Simulation summary

We ran r2SCAN+rVV10 on a Ge atom (in GeH3; bonded to 3 H, and to Si and Ti of the surface) of reacted GeH4 (split into GeH3 (on Si and Ti) and H (on Si and Ti)) on bare C54-phase TiSi₂(001) (surface concentration Γ = 0.64 nm⁻²) (remark: the thin slab distorts; the surface is metastable, as it has a lower form; other products may be lower) and found that its length of the shortest germanium–hydrogen bond is 1.54 Å, its longest Ge–H bond is 1.65 Å, its interatomic distance of the Ge-Si bond (adsorbate to substrate) is 2.44 Å, its interatomic distance of the Ge-Ti bond (adsorbate to substrate) is 2.78 Å and its vertical offset Δz from the highest non-H atom of the pre-adsorption surface is 2.2 Å.